Calculated properties

Q: What does r²SCAN give for Au migration by the interstitial mechanism in HfO2 [Pca21] (path: the lowest for long-range travel along one line, charge +3) (remark: a rival form or path lies close; not checked against measurements)?
A: The migration volume (positive if pressure raises the barrier) is 0.5 Å³, the strain derivative of the migration barrier for biaxial strain in the (001) plane (tensile positive) is 83 meV/% and the strain coefficient of the migration energy under uniaxial tension along [100] is 60 meV/%.

Task: estimate the r2SCAN+rVV10 result for the reaction AlMe2* → AlMe* + Me* (further dissociation; following AlMe3 → AlMe2* + Me*; the grafted Al is bonded to three Rh of the surface) on pristine Rh(111) surface (0.99 nm² cell) (remark: r2SCAN+rVV10's magnetism here may be an artefact).
Answer: Bader charge of the reacting Al atom at the transition state 2.18 e and Bader charge of the reacting C atom at the transition state -0.29 e

Q: What does PBEsol on r2SCAN+rVV10 geometries give for a polar Pca2_1 ZrO2(001) slab between the (111) faces of two palladium electrodes shorted together (8 cation planes thick, fcc Pd strained to fit the film, abrupt single-domain model, polarization counted from cubic fluorite) (remark: the same calculation in HSE06 missed its lab check; the electrode is strained by up to 5.9%)?
A: The E_C − E_F at the interface that the polarisation points away from is 2.00 eV, the Schottky barrier for electrons Φ_Bn (P toward the contact) is 2.31 eV, the Φ_p (P pointing away from the interface) is 1.83 eV and the Schottky barrier for holes Φ_Bp (P toward the contact) is 1.52 eV.

Task: estimate the scalar-relativistic LDA result for an isolated neutral P–Mn atom pair (lowest electronic state found, classical scattering by the repulsive part of the potential, by centre-of-mass energy) (remark: not checked against measurements).
Answer: diffusion cross section at 100 eV 2.91 Å², diffusion cross section at 300 eV 1.78 Å², diffusion cross section at 1000 eV 0.864 Å² and diffusion cross section at 3000 eV 0.394 Å²

Task: estimate the RPBE on rev-vdW-DF2 geometries result for isolated Sc atom on a suspended pristine 1H-NbS2 monolayer (remark: the same calculation in r2SCAN+rVV10 missed its lab check).
Answer: adsorption energy at the most stable site, relative to the isolated atom (positive = bound) 6.15 eV and transition-state energy for penetration relative to the free atom -2.56 eV

Task: estimate the r2SCAN+rVV10 result for a Cl atom (bonded to B; one of 3 alike) of intact adsorbed BCl3 on bare Si(100), with buckled dimers (p(2×2)) (coverage 0.85 per nm²) (remark: at best metastable, as a reacted form is lower).
Answer: length of the Cl–B bond 1.84 Å and vertical distance above the highest heavy atom of the adsorbate-free surface 2.4 Å

Task: estimate the rev-vdW-DF2 result for decomposition of adsorbed CC(O)C(O)O to adsorbed CCO and adsorbed CO2 on the Cu(111) surface (remark: not checked against measurements).
Answer: energy change of the surface reaction, each species adsorbed on its own -1.55 eV

Task: estimate the RPBE//rev-vdW-DF2 result for Al(EtCp) adsorbed on Al/Ni-terminated NiAl(110) (remark: the same calculation in rev-vdW-DF2 missed its lab check on binding energies).
Answer: Gibbs free energy change on adsorption (harmonic) at 200 °C and 10 Pa -0.26 eV, Gibbs free energy change on adsorption (harmonic) at 300 °C and 10 Pa 0.01 eV and Gibbs free energy change on adsorption (harmonic) at 400 °C and 10 Pa 0.29 eV

Task: estimate the HSE06 result for the arsenic interstitial in cubic BP (remark: a lower state may be missing; this method missed its lab check).
Answer: most positive stable charge 1 e and q_min (lowest stable charge state) -1 e

Task: estimate the a collision-limit estimate on PBE0-D3(BJ) result for the gas-phase reaction MoO2(OMe)2 → MoO2(OMe) + OMe (remark: not checked against measurements).
Answer: upper bound on log10(k∞/s⁻¹) at 200 °C -23.6, upper bound on log10(k∞/s⁻¹) at 300 °C -16.1 and upper bound on log10(k∞/s⁻¹) at 400 °C -10.8

Q: What does r2SCAN on HSE06 geometries give for a phosphorus substitutional on aluminum in α-Al2O3 [R-3c] (charge -3, spin 1/2, about C1 symmetry, nucleus: P with 2 O at 1.87 to 1.94 Å, part of the defect and with the most spin) (remark: this charge is never the stable one)?
A: The N↑ − N↓ in the atom's Voronoi cell is 0.571 electrons.

Task: estimate the r2SCAN+rVV10 result for the etch step (*O)2SiF2 + HBr(g) → (*O)SiBrF2 + *OH (HBr breaking the Si-O back bond) on geminal-silanol-terminated α-quartz SiO2(0001) (9.7 OH nm⁻²) (1.44 nm² cell) (remark: this method missed its lab check on barriers).
Answer: activation energy E_a with respect to the adsorbed reactant state 1.79 eV, ΔE‡ measured from the separated reactants 1.27 eV and activation energy of the reverse reaction 0.60 eV